Computed values

When β-V₂O₅ is calculated with derived from perturbation theory for the dielectric response (r2SCAN), the maximum principal refractive index n_max is 2.72 and the maximum principal value of the vanadium Born effective charge tensor is 7.29 e.

When monoclinic TaOI₃ (space group C2/m) is calculated with derived from perturbation theory for the dielectric response (r2SCAN), the maximum principal refractive index n_max is 2.50 and the maximum principal value of the tantalum Born effective charge tensor is 9.56 e.

When monoclinic KPb₃SbTe₅ (space group C2/m) is calculated with derived from perturbation theory for the dielectric response (r2SCAN), the maximum principal refractive index n_max is 4.45 and the average transverse effective charge of antimony is 7.05 e.

When monoclinic hafnium sulfide (HfS₃) (space group P2₁/m) is calculated with derived from perturbation theory for the dielectric response (r2SCAN), the maximum principal refractive index n_max is 2.80 and the maximum principal value of the hafnium Born effective charge tensor is 5.61 e.

When rhombohedral lithium bismuth indium telluride (LiBi₂InTe₄) (space group R3̄m) is calculated with derived from perturbation theory for the dielectric response (r2SCAN), the maximum principal refractive index n_max is 5.48 and the average transverse effective charge of indium is 2.49 e.

We ran derived from perturbation theory for the dielectric response (r2SCAN) on rhombohedral Bi₂GeTe₄ (space group R3̄m) and found that its maximum principal refractive index n_max is 5.76 and its average transverse effective charge of bismuth is 6.47 e.

We ran derived from perturbation theory for the dielectric response (r2SCAN) on orthorhombic Ta₃O₇F (space group Cmmm) and found that its maximum principal refractive index n_max is 2.52 and its maximum principal value of the tantalum Born effective charge tensor is 9.86 e.

When monoclinic Cs₂HfCl₄F₂ (space group C2/m) is calculated with derived from perturbation theory for the dielectric response (r2SCAN), the maximum principal refractive index n_max is 1.62 and the maximum principal value of the hafnium Born effective charge tensor is 4.44 e.

We ran derived from perturbation theory for the dielectric response (r2SCAN) on orthorhombic thallium silver telluride (TlAgTe) (space group Pnma) and found that its maximum principal refractive index n_max is 4.06 and its average transverse effective charge of thallium is 2.49 e.

We ran derived from perturbation theory for the dielectric response (r2SCAN) on PdSi3P4 (space group I-42m) and found that its maximum principal refractive index n_max is 4.17 and its average transverse effective charge of palladium is -2.83 e.

When rock salt PbTe is calculated with derived from perturbation theory for the dielectric response (r2SCAN), the maximum principal refractive index n_max is 4.84 and the average transverse effective charge of lead is 5.77 e.

We ran derived from perturbation theory for the dielectric response (r2SCAN) on monoclinic ordered W₀.₅Mo₀.₅O₃ (space group Pc) and found that its maximum principal refractive index n_max is 2.54 and its maximum principal value of the molybdenum Born effective charge tensor is 9.32 e.

When tetragonal cesium lead mercury iodide (Cs₂PbHgI₆) (space group I4/m) is calculated with derived from perturbation theory for the dielectric response (r2SCAN), the maximum principal refractive index n_max is 2.42 and the average transverse effective charge of lead is 4.01 e.

We ran derived from perturbation theory for the dielectric response (r2SCAN) on cubic rubidium zirconium bromide (Rb₂ZrBr₆) (space group Fm3̄m) and found that its maximum principal refractive index n_max is 1.85 and its maximum principal value of the zirconium Born effective charge tensor is 4.56 e.

We ran derived from perturbation theory for the dielectric response (r2SCAN) on monoclinic zirconium chloride (ZrCl₄) (space group C2/m) and found that its maximum principal refractive index n_max is 2.02 and its maximum principal value of the zirconium Born effective charge tensor is 5.36 e.

When monoclinic ScI₃Cl₂ (space group C2/c) is calculated with derived from perturbation theory for the dielectric response (r2SCAN), the maximum principal refractive index n_max is 2.23 and the maximum principal value of the scandium Born effective charge tensor is 5.24 e.

When Zr2Se3S3 (space group Pm) is calculated with derived from perturbation theory for the dielectric response (r2SCAN), the maximum principal refractive index n_max is 3.11 and the maximum principal value of the zirconium Born effective charge tensor is 5.79 e.

We ran derived from perturbation theory for the dielectric response (r2SCAN) on rhombohedral Bi2Te3 (space group R-3m) and found that its maximum principal refractive index n_max is 5.23 and its average transverse effective charge of bismuth is 5.96 e.

When Rb2PbSb4Te8 (space group P2/m) is calculated with derived from perturbation theory for the dielectric response (r2SCAN), the maximum principal refractive index n_max is 4.52 and the average transverse effective charge of antimony is 5.63 e.

When orthorhombic potassium nickel telluride (K₂NiTe) (space group Cmcm) is calculated with derived from perturbation theory for the dielectric response (r2SCAN), the maximum principal refractive index n_max is 4.56 and the average transverse effective charge of nickel is -0.66 e.

We ran derived from perturbation theory for the dielectric response (r2SCAN) on monoclinic VO₂(OH) (space group Cc) and found that its maximum principal refractive index n_max is 2.58 and its maximum principal value of the vanadium Born effective charge tensor is 7.45 e.

When orthorhombic CsPbPS₄ (space group Pnma) is calculated with derived from perturbation theory for the dielectric response (r2SCAN), the maximum principal refractive index n_max is 2.36 and the average transverse effective charge of lead is 3.31 e.

When orthorhombic indium sulfide (In₂S₃) (space group Pbcn) is calculated with derived from perturbation theory for the dielectric response (r2SCAN), the maximum principal refractive index n_max is 2.91 and the average transverse effective charge of indium is 3.88 e.

When orthorhombic BaAu₂GeS₄ (space group I222) is calculated with derived from perturbation theory for the dielectric response (r2SCAN), the maximum principal refractive index n_max is 2.64 and the average transverse effective charge of germanium is 2.74 e.